Calculations on Ba₃Sr₃Mg₃ZnHg₂N₃ (Pmmm) with BEEF-vdW yield a volume of 27.2 Å³ per atom. With DFT-HSE06, we obtain for Ge substituting for P in RaCd2P2 (P-3m1) (1 in 12) (remark: doubtful: the k-mesh, or the interpolation on it, may be too coarse) a theoretical widest gap near the Fermi level of 0.867 eV, a net spin moment of the cell of 0.000 μB and a largest spin moment on one atom of 0.000 μB. Calculations on Al substituting for Ge (site 1 of 3) in RhGe4 (P3121) (1 in 24) with DFT-PBEsol yield a density of states within about 0.4 eV of the Fermi level of 0.280 states/eV per atom. With DFT-PBEsol, we obtain for ordered SnS₀.₂₅Se₁.₇₅ (Cm) (remark: doubtful) a hole mass (harmonic mean over directions) of 0.934 m_e. With MACE-MPA-0 (machine-learned potential), we obtain for BaCo₂B₂ (I4/mmm) a volume of 15.6 Å³ per atom. With DFT (LDA), we obtain for neutral Ga on the Se site (site 3 of 3) in ordered GaSe₀.₇₅S₀.₂₅ (P6̄m2) (48-atom host supercell, chemical potentials taken from the elemental phases) (remark: doubtful: it includes the strain energy of another functional's geometry) a formation energy of 3.06 eV. Calculations on CoPt₇ (Fm3̄m) with DFT-r2SCAN yield a density of 19.81 g/cm³, a mean distance to the nearest neighbour of 2.764 Å, a lattice constant a of 7.817 Å, a mean distance from Co to its 12 nearest neighbours of 2.764 Å and a mean distance from Pt to its 12 nearest neighbours of 2.764 Å. Calculations on a neutral vacant Ag site (site 1 of 2) in Ba₄Ag₂O (P2₁/m) (28-atom host supercell, chemical potentials taken from the elemental phases) with DFT-r2SCAN yield a formation energy of 0.43 eV.